First-principles data

Ga2Al4N3P3 [Cm], neutral Ga vacancy (3-fold site), 24-atom cell | DFT-r2SCAN (remark: doubtful: the result may have an error that comes from the set-up or the analysis) | mean outward NN displacement Δr around the defect 0.344 Å
VPdS2 [P-6m2], neutral vanadium vacancy, simulation box of 36 atoms | DFT-r2SCAN | mean outward NN displacement Δr around the defect 0.017 Å | greatest distance moved by any host atom 0.287 Å
TeSe2 [C2], neutral Te vacancy, simulation box of 24 atoms | r2SCAN+D3(BJ) | mean outward NN displacement Δr around the defect -0.262 Å | greatest distance moved by any host atom 0.283 Å
MgZr2Pd9 [P4/mmm], neutral Zr vacancy, 24-atom cell | DFT-r2SCAN | mean outward NN displacement Δr around the defect -0.031 Å | greatest distance moved by any host atom 0.151 Å
Ti4InSbN2 [P-6m2], neutral In-on-Sb antisite, 32-atom cell | DFT-r2SCAN | mean outward NN displacement Δr around the defect 0.018 Å | greatest distance moved by any host atom 0.043 Å
Sc4FeRh3 [I4/mmm], neutral Rh vacancy (site 1 of 2), simulation box of 32 atoms | DFT-r2SCAN | mean outward NN displacement Δr around the defect -0.015 Å | greatest distance moved by any host atom 0.040 Å
cubic Laves phase PuRu2, neutral Pu vacancy, simulation box of 24 atoms | DFT-PBEsol | mean outward NN displacement Δr around the defect -0.069 Å | greatest distance moved by any host atom 0.122 Å
Zr2NiSi3 [Fmmm], neutral Ni-on-Si antisite (site 2 of 2), simulation box of 24 atoms | DFT-r2SCAN | mean outward NN displacement Δr around the defect -0.048 Å | greatest distance moved by any host atom 0.094 Å